| crystal | space group | case | theory | result | experiment |
|---|---|---|---|---|---|
| Zn2P2S6 | C2/m | - | r2SCAN+rVV10 | density ρ 3.23 g/cm³; decomposition energy ΔE_d (compound minus competing phases) -3 meV atom⁻¹; cohesive energy 3.42 eV per atom | density = 3.24 g/cm³ (monoclinic, calculated from X-ray cell) |
| PbTi2SnO6 | #146 | - | r2SCAN+rVV10 | density ρ 5.62 g/cm³; decomposition energy ΔE_d (compound minus competing phases) 35 meV atom⁻¹; cohesive energy 5.93 eV per atom | - |
| Sr2InN | #51 | - | r2SCAN+rVV10 | density ρ 4.64 g/cm³; decomposition energy ΔE_d (compound minus competing phases) 88 meV atom⁻¹; cohesive energy 3.45 eV per atom; density of states at the Fermi energy 0.34 per eV per atom | - |
| BaPdGe3 | #107 | - | r2SCAN+rVV10 | density ρ 7.14 g/cm³; decomposition energy ΔE_d (compound minus competing phases) -52 meV atom⁻¹; cohesive energy 4.38 eV per atom; density of states at the Fermi energy 0.34 per eV per atom | - |
| Ti5Ta2C2N6 | #1 | - | r2SCAN | density ρ 7.55 g/cm³; decomposition energy ΔE_d (compound minus competing phases) 69 meV atom⁻¹; cohesive energy 7.05 eV per atom; density of states at the Fermi energy 0.23 per eV per atom | - |
| Hf2Cu2In | #127 | - | r2SCAN | density ρ 11.39 g/cm³; decomposition energy ΔE_d (compound minus competing phases) 12 meV atom⁻¹; cohesive energy 4.85 eV per atom; density of states at the Fermi energy 0.52 per eV per atom | - |
| Ruddlesden-Popper Ba2ZrO4 | #139 | - | r2SCAN | density ρ 6.02 g/cm³; decomposition energy ΔE_d (compound minus competing phases) -9 meV atom⁻¹; cohesive energy 6.40 eV per atom | - |
| CaSn2N2 | P-3m1 | - | r2SCAN+rVV10 | density ρ 5.73 g/cm³; cohesive energy 4.22 eV per atom | - |
| Ag3NbS4 | P-43m | - | r2SCAN | density ρ 4.08 g/cm³; decomposition energy ΔE_d (compound minus competing phases) -20 meV atom⁻¹; cohesive energy 3.92 eV per atom | - |
| ThRu | #221 | - | r2SCAN+rVV10 | density ρ 12.53 g/cm³; decomposition energy ΔE_d (compound minus competing phases) 208 meV atom⁻¹; cohesive energy 6.88 eV per atom; density of states at the Fermi energy 0.32 per eV per atom | - |
| Co3As | Pm-3m | no spin | PBE | density ρ 9.41 g/cm³; cohesive energy 4.52 eV per atom; density of states at the Fermi energy 0.79 per eV per atom | - |
| K2ZnSiO4 | I-4 | - | r2SCAN | density ρ 3.40 g/cm³; decomposition energy ΔE_d (compound minus competing phases) -24 meV atom⁻¹; cohesive energy 4.74 eV per atom | - |
| 2H-MoSe2 | #194 | - | optB86b-vdW | density ρ 6.85 g/cm³; decomposition energy ΔE_d (compound minus competing phases) -268 meV atom⁻¹ | density = 6.9 g/cm³ |
| LaMg2Ge2 | P4/mmm | - | r2SCAN | density ρ 4.92 g/cm³; decomposition energy ΔE_d (compound minus competing phases) 16 meV atom⁻¹; cohesive energy 3.65 eV per atom; density of states at the Fermi energy 0.32 per eV per atom | - |
| CaHfN2 | #166 | - | r2SCAN | density ρ 7.88 g/cm³; decomposition energy ΔE_d (compound minus competing phases) -183 meV atom⁻¹; cohesive energy 6.32 eV per atom | - |
| La2CI2 | #166 | - | r2SCAN+rVV10 | density ρ 5.73 g/cm³; decomposition energy ΔE_d (compound minus competing phases) 168 meV atom⁻¹; cohesive energy 4.91 eV per atom | - |
| YThRu2 | Pm-3m | - | r2SCAN+rVV10 | density ρ 10.46 g/cm³; decomposition energy ΔE_d (compound minus competing phases) 40 meV atom⁻¹; cohesive energy 6.41 eV per atom; density of states at the Fermi energy 0.47 per eV per atom | - |
| AgAuTe2 | #123 | - | r2SCAN+rVV10 | density ρ 9.74 g/cm³; decomposition energy ΔE_d (compound minus competing phases) 54 meV atom⁻¹; cohesive energy 3.02 eV per atom; density of states at the Fermi energy 0.47 per eV per atom | - |
| BaCu4Se3 | #63 | - | r2SCAN | density ρ 6.53 g/cm³; decomposition energy ΔE_d (compound minus competing phases) 8 meV atom⁻¹; cohesive energy 3.86 eV per atom | - |
| CsZnSnF5 | #2 | - | r2SCAN | density ρ 4.63 g/cm³; decomposition energy ΔE_d (compound minus competing phases) 50 meV atom⁻¹; cohesive energy 3.84 eV per atom | - |
| Au3TaTe4 | #215 | - | r2SCAN+rVV10 | density ρ 8.88 g/cm³; decomposition energy ΔE_d (compound minus competing phases) 5 meV atom⁻¹; cohesive energy 3.92 eV per atom | - |
| LuOs2BeC | #63 | - | r2SCAN | density ρ 13.91 g/cm³; cohesive energy 6.78 eV per atom; density of states at the Fermi energy 0.40 per eV per atom | - |
| CsCl-type HfIr | - | - | PBE | density ρ 17.34 g/cm³; decomposition energy ΔE_d (compound minus competing phases) 96 meV atom⁻¹; cohesive energy 7.72 eV per atom; density of states at the Fermi energy 0.89 per eV per atom | - |
| Li2Ac3Rh7 | Cm | - | r2SCAN | density ρ 10.41 g/cm³; cohesive energy 4.76 eV per atom; density of states at the Fermi energy 0.66 per eV per atom | - |